{"formula": "cubic WMo2Cr", "sg": "F-43m", "xc": "r²SCAN", "imaginary part of the interband dielectric function at 0.5 eV": 80, "imaginary part of the interband dielectric function at 0.75 eV": 47, "imaginary part of the interband dielectric function at 1 eV": 76, "imaginary part of the interband dielectric function at 1.25 eV": 47, "imaginary part of the interband dielectric function at 1.5 eV": 36, "imaginary part of the interband dielectric function at 2 eV": 30}
{"formula": "orthorhombic Y2CuSi3", "sg": "Fmmm", "xc": "r²SCAN", "imaginary part of the interband dielectric function at 3 eV": 13, "imaginary part of the interband dielectric function at 5 eV": 9.5}
{"formula": "hexagonal Mg2PdAl3", "sg": "P63/mmc", "xc": "r²SCAN", "imaginary part of the interband dielectric function at 3 eV": 13, "imaginary part of the interband dielectric function at 5 eV": 5.1}
{"formula": "tetragonal La2Ni4AuGe3", "sg": "P-4m2", "xc": "r²SCAN", "imaginary part of the interband dielectric function at 0.5 eV": 70, "imaginary part of the interband dielectric function at 0.75 eV": 35, "imaginary part of the interband dielectric function at 1 eV": 28, "imaginary part of the interband dielectric function at 1.25 eV": 19, "imaginary part of the interband dielectric function at 1.5 eV": 19, "imaginary part of the interband dielectric function at 2 eV": 17}